Simulation summary

When Ru<sub>3</sub>Al<sub>2</sub>Si [P2/m] is calculated with WC, the near-Fermi-level density of states (DOS, window half-width ≈ 0.4 eV) is 0.559 states/eV per atom.